We ran HSE06 on Hg1 Pb3 Te4 (P4/mmm) (at a pressure of 2 GPa) and found that its theoretical electronic band gap is 0.00 eV.
When Hf4 S10 Zr1 (C2/m) (+4.5% shear deformation between [010] and [001]) is calculated with GW (G0W0@PBEsol), the theoretical electronic band gap is 1.70 eV.
We ran HSE06 on Al1 Ga1 Li2 Se2 Te2 (P1) and found that its theoretical electronic band gap is 1.48 eV.
We ran HSE06 on LaZn4Ga2 (Cmmm) and found that its theoretical electronic band gap is 0.00 eV.